Computed values

revPBE+D3 gives layered VLiO2 a spin moment of V of 1.18 μB.
HSE06 hybrid DFT gives InAgCs2Cl6 double perovskite a calculated least direct gap of 2.58 eV.